Crystal; Space group; Functional; DOS within ~0.4 eV of E_F [states/eV per atom]; Spin polarization ratio near the Fermi energy [%]; Largest atomic spin magnetic moment [μB]
Fe2 O9 Pb1 Sr3; P-3m1, trigonal; hybrid DFT (HSE06); 0.067; 99.01; 3.637